First-principles data

Task: estimate the PBEsol result for orthorhombic InLi3O2 [Cmme, #67].
Answer: lattice constant a 5.920 Å, lattice constant b 7.516 Å, lattice constant c 7.452 Å, density 3.358 g/cm³ and mean distance to the nearest neighbour 1.930 Å

Task: estimate the PBE+D3(BJ) result for rhombohedral WS2 (pressurized to 1.5 GPa).
Answer: lattice constant a 3.145 Å, lattice constant c 17.75 Å, density 8.122 g/cm³, mean distance to the nearest neighbour 2.403 Å, shortest distance from W to its first shell of neighbours 2.402 Å and longest distance from W to its first shell of neighbours 2.404 Å
Experiment gives WS2 (3R, R3m) at ambient pressure a = 3.16, c = 18.45 Å and a density of 7.73 g/cm³.

Task: estimate the PBE result for tetragonal ordered In0.5Al0.5P [P-4m2, #115].
Answer: lattice constant a 4.044 Å, lattice constant c 5.731 Å, density 3.610 g/cm³, mean distance to the nearest neighbour 2.442 Å, shortest distance from P to its first shell of neighbours 2.404 Å and longest distance from P to its first shell of neighbours 2.557 Å

Task: estimate the PBE result for orthorhombic NbW2Mo [Imm2, #44].
Answer: lattice constant a 3.200 Å, lattice constant b 4.539 Å, lattice constant c 9.047 Å, density 14.06 g/cm³, mean distance to the nearest neighbour 2.759 Å and shortest distance from W to its first shell of neighbours 2.751 Å

Q: What does PBEsol give for Cs2Sn2Cl3Br3 [P4mm] (+0.8% biaxial strain in the (110) plane)?
A: The lattice constant a is 5.656 Å, the lattice constant c is 11.46 Å, the density is 3.848 g/cm³, the mean distance to the nearest neighbour is 2.996 Å, the shortest distance from Cl to its first shell of neighbours is 2.705 Å and the longest distance from Cl to its first shell of neighbours is 2.829 Å.

Q: What does r2SCAN give for trigonal ordered Sn0.25Ge0.25Si0.5O2 [P3m1, #156]?
A: The lattice constant a is 5.474 Å, the lattice constant c is 9.372 Å, the density is 2.564 g/cm³ and the mean distance to the nearest neighbour is 1.664 Å.

Task: estimate the PBEsol result for a sheet of ordered In0.5Ga0.5S.
Answer: lattice constant a 3.702 Å, mean distance to the nearest neighbour 2.430 Å and height between the outermost atoms 4.911 Å

Task: estimate the PBEsol result for hexagonal ordered InGa0.5Al0.5O3 [P-6m2, #187] (+0.75% [0001] uniaxial strain).
Answer: lattice constant a 3.286 Å, lattice constant c 12.07 Å, density 6.212 g/cm³, mean distance to the nearest neighbour 1.968 Å, shortest distance from Al to its first shell of neighbours 1.884 Å and longest distance from Al to its first shell of neighbours 1.897 Å

Q: What does PBE give for rhombohedral GaBP2 [R3m, #160] (+0.8% (0001) biaxial strain)?
A: The lattice constant a is 3.574 Å, the lattice constant c is 17.69 Å, the density is 3.628 g/cm³, the mean distance to the nearest neighbour is 2.089 Å, the shortest distance from Ga to its first shell of neighbours is 2.276 Å and the longest distance from Ga to its first shell of neighbours is 2.361 Å.

Q: What does PBE give for monoclinic PdNiAuAg [Cm, #8]?
A: The lattice constant a is 9.379 Å, the lattice constant b is 2.833 Å, the lattice constant c is 4.787 Å, the density is 12.58 g/cm³, the mean distance to the nearest neighbour is 2.694 Å and the β of the conventional cell is 102.8 °.

Q: What does PBEsol give for monoclinic CSi2N4 [P21/m, #11] (+1% [010] uniaxial strain)?
A: The lattice constant a is 7.188 Å, the lattice constant b is 2.784 Å, the lattice constant c is 7.272 Å, the density is 3.250 g/cm³, the mean distance to the nearest neighbour is 1.580 Å and the shortest distance from Si to its first shell of neighbours is 1.712 Å.

Q: What does PBE give for orthorhombic NaNi3GeSi [Imm2, #44]?
A: The lattice constant a is 6.707 Å, the lattice constant b is 9.333 Å and the lattice constant c is 5.495 Å.

Task: estimate the PBE result for tetragonal Ca3Hf3Al2C2 [P-4m2, #115] (+0.5% [110] uniaxial strain).
Answer: lattice constant a 4.667 Å, lattice constant c 9.468 Å, density 5.909 g/cm³, mean distance to the nearest neighbour 2.496 Å, shortest distance from C to its first shell of neighbours 2.176 Å and longest distance from C to its first shell of neighbours 2.558 Å

Task: estimate the PBE result for monoclinic MnFe5Co [Cm, #8] (+1.5% (100) biaxial strain).
Answer: lattice constant a 8.435 Å, lattice constant b 4.067 Å, lattice constant c 4.784 Å, density 7.992 g/cm³, mean distance to the nearest neighbour 2.432 Å and shortest distance from Co to its first shell of neighbours 2.422 Å

Task: estimate the PBEsol result for monoclinic CaZrCd4Sb4 [P2/m, #10].
Answer: lattice constant a 6.999 Å, lattice constant b 5.056 Å, lattice constant c 7.451 Å, density 6.727 g/cm³, mean distance to the nearest neighbour 2.919 Å and β of the conventional cell 91.27 °

Q: What does PBE+U give for Eu2Zn5Al [Cmcm]?
A: The lattice constant a is 4.589 Å, the lattice constant b is 16.60 Å and the lattice constant c is 9.153 Å.